Calculated properties

LAK on r²SCAN geometries run on amorphous ternary oxide containing indium and zinc in a mole ratio of 2 to 1, O atom (bonded to 3 In and 1 Zn; 2.81 Å from the defect) at interstitial H (charge -1; as H on metal; nearest metals In at 1.9 Å, In at 2.0 Å, Zn at 2.9 Å, In at 3.1 Å and In at 3.1 Å) (remark: such values missed their lab check; a learned potential made the glass; usually not the lowest form at this charge) finished: oxygen-17 quadrupolar coupling C_Q = -1.88 MHz
HSE06 on r²SCAN geometries run on amorphous ternary oxide containing indium and gallium in a mole ratio of 3 to 1, O atom (bonded to 3 In and 1 Ga; 2.69 Å from the defect) at an O vacancy (charge 0; the missing O was bonded to 3 In and 1 Ga; nearest metals In at 1.7 Å, In at 2.0 Å, Ga at 2.4 Å, In at 2.7 Å and In at 3.6 Å) (remark: such values missed their lab check; a learned potential made the glass) finished: oxygen-17 quadrupolar coupling C_Q = 4.58 MHz
HSE06 on r²SCAN geometries run on amorphous ternary oxide containing indium and gallium in a mole ratio of 1 to 2, O atom (bonded to 1 In and 2 Ga at 1.87 to 2.23 Å), defect-free, melt-quenched sample 7 (remark: such values missed their lab check; a learned potential made the glass) finished: oxygen-17 quadrupolar coupling C_Q = 5.66 MHz
HSE06 on r²SCAN geometries run on amorphous oxide with a metal composition of In:Ga:Zn = 10:1:1, O atom (bonded to 3 In; 3.77 Å from the defect) at interstitial H (charge -1; as H on metal; nearest metals In at 1.8 Å, Zn at 2.2 Å, In at 2.8 Å, In at 3.2 Å and In at 3.2 Å) (remark: such values missed their lab check; a learned potential made the glass; usually not the lowest form at this charge; includes a lasting rearrangement of the glass) finished: oxygen-17 quadrupolar coupling C_Q = 4.66 MHz
DFT (r2SCAN) run on amorphous Ga-Zn oxide (Ga:Zn = 1:1), O atom (bonded to 1 Ga and 2 Zn; to 1 Ga and 3 Zn without the defect; 2.84 Å from the defect) at an O vacancy holding two H (charge +2; as one H on metal and a hydroxyl; the missing O was bonded to 2 Ga and 1 Zn; nearest metals Ga at 1.8 Å, Zn at 2.2 Å, Ga at 2.9 Å, Zn at 3.1 Å and Ga at 3.2 Å) (remark: such values missed their lab check; a learned potential made the glass) finished: oxygen-17 quadrupolar coupling C_Q = 5.00 MHz, asymmetry η_Q of the quadrupole coupling tensor = 0.84
DFT (r2SCAN) run on amorphous ternary oxide containing indium and gallium in a mole ratio of 1 to 5, O atom (bonded to 3 Ga at 1.82 to 1.88 Å) (the lower in coupling of 2 such), defect-free, melt-quenched sample 4 (remark: such values missed their lab check; a learned potential made the glass) finished: oxygen-17 quadrupolar coupling C_Q = 4.25 MHz, asymmetry η_Q of the quadrupole coupling tensor = 0.18
HSE06 on r²SCAN geometries run on amorphous In2O3, O atom (bonded to 4 In; 2.59 Å from the defect) at an O vacancy (charge 0; the missing O was bonded to 4 In; nearest metals In at 1.7 Å, In at 2.0 Å, In at 2.3 Å, In at 2.7 Å and In at 3.4 Å) (remark: such values missed their lab check; a learned potential made the glass) finished: oxygen-17 quadrupolar coupling C_Q = 4.41 MHz
DFT (r2SCAN) run on amorphous Ga-Zn oxide (Ga:Zn = 5:1), O atom (bonded to 3 Ga; 3.39 Å from the defect) at interstitial H (charge +1; as a hydroxyl; nearest metals Ga at 2.4 Å, Zn at 2.5 Å, Ga at 3.0 Å, Ga at 3.1 Å and Ga at 3.2 Å) (remark: such values missed their lab check; a learned potential made the glass) finished: oxygen-17 quadrupolar coupling C_Q = 5.75 MHz, asymmetry η_Q of the quadrupole coupling tensor = 0.36
LAK on r²SCAN geometries run on amorphous ternary oxide containing indium and gallium in a mole ratio of 2 to 1, O atom (bonded to 3 In and 1 Ga; 2.30 Å from the defect) at an O vacancy (charge 0; the missing O was bonded to 2 In and 1 Ga; nearest metals In at 1.7 Å, In at 1.9 Å, Ga at 2.0 Å, In at 3.6 Å and In at 3.8 Å) (remark: such values missed their lab check; a learned potential made the glass) finished: oxygen-17 quadrupolar coupling C_Q = -2.66 MHz
LAK on r²SCAN geometries run on amorphous In-Ga-Zn oxide (In:Ga:Zn = 5:1:3), O atom (bonded to 1 Ga and 3 Zn; 3.07 Å from the defect) at an O vacancy holding one H (charge -1; as H on metal; the missing O was bonded to 1 In, 1 Ga and 1 Zn; nearest metals Zn at 1.5 Å, In at 2.1 Å, Ga at 2.5 Å, Zn at 3.3 Å and Zn at 3.4 Å) (remark: such values missed their lab check; a learned potential made the glass; it may ionize in a larger cell; metals trap two of the electrons, and in HSE06 such forms are almost never as stable as charge +1) finished: oxygen-17 quadrupolar coupling C_Q = 2.64 MHz
DFT (r2SCAN) run on amorphous In-Ga oxide (In:Ga = 1:1), O atom (bonded to 3 In and 1 Ga at 1.86 to 2.35 Å), defect-free, quenched sample 8 (remark: such values missed their lab check; a learned potential made the glass; the sign means little, as η is near 1) finished: oxygen-17 quadrupolar coupling C_Q = 2.02 MHz, asymmetry η_Q of the quadrupole coupling tensor = 0.93
DFT (r2SCAN) run on amorphous ternary oxide containing gallium and zinc in a mole ratio of 2 to 1, O atom (bonded to 2 Ga and 2 Zn at 1.93 to 2.01 Å), defect-free, melt-quenched sample 4 (remark: such values missed their lab check; a learned potential made the glass) finished: oxygen-17 quadrupolar coupling C_Q = 2.66 MHz, asymmetry η_Q of the quadrupole coupling tensor = 0.47